ScInO<sub>2</sub> in R-3m; LDA (remark: without LO-TO splitting); highest zone-center phonon: 612 cm-1